## fcc Ni, initial space group Fmmm, No. 69
GGA-PBE results
magnetization M: 0.66 μB/atom
experimental value: saturation moment per atom 0.6 μB (bulk value)

## CoI2 (space group C2/m)
GGA-PBE results
magnetization M: 0.17 μB/atom